First-principles data

diamond-cubic Ge, Mg on a lattice site (Mg_Ge), at the measured lattice, charge -1, spin 1/2, about Cs symmetry, nucleus: Ge with 4 Ge at 2.42 to 2.45 Å, 2.42 Å from the atom with the most spin | r2SCAN on HSE06 geometries (remark: not fully relaxed; probably depends on the cell's size; sensitive to the k-mesh) | site spin magnetisation (Voronoi-cell integration): 0.010 electrons